Formula & Space group & System & Theory & Remark & Direction-averaged hole mass mh (harmonic mean) [m0] \\
\hline
Cd3MgS2Se2 & #38 & +2.4% biaxial strain in the (010) plane & DFT (r2SCAN) & - & 0.376 \\
Al2GaBN4 & #39 & - & DFT (PBE) & doubtful & 0.689 \\
MoSnTeO8 & #156 & - & PBE+D3(BJ) & doubtful & 3.457 \\
TiSi2GeO8 & #2 & on the lattice of SnSi2GeO8 & LDA+U & - & 1.470 \\
ZrGeO4 & #13 & - & DFT (PBE) & doubtful & 2.626 \\
Al2InSc2N5 & #139 & +2% uniaxial strain along [001], other dimensions held & DFT (r2SCAN) & doubtful & 0.460 \\
HfTiF8 & P2 & - & PBE+D3(BJ) & doubtful & 6.088 \\
In3GaS4 & Pm & - & DFT (LDA) & - & 0.256 \\